Compound & Symmetry & Case & Method & Result & experimental value \\
\hline
orthorhombic Zr₄Ni₃Ge (111) & Pmm2, No. 25 & no spin & PBEsol & E_surf 1.76 J m⁻² & - \\
GeTe & P63mc & - & DD-RSH-CAM with spin-orbit coupling & calculated VBM–CBM gap 1.22 eV & GeTe (amorphous): optical gap = 0.7 eV (298 K, Tauc gap) \\
hexagonal Zr₆AuSn₂ & P6̄2m, No. 189 & - & r²SCAN+rVV10 & theoretical density 8.15 g/cm³; ΔE vs. competing phases 25 meV/atom; cohesion energy 5.71 eV/atom; total DOS at the Fermi energy 0.74 per eV per atom & - \\
monoclinic Lu₂Hf₃S₉ & C2/m, No. 12 & - & r²SCAN+D4 & ΔHf -1.99 eV/atom & - \\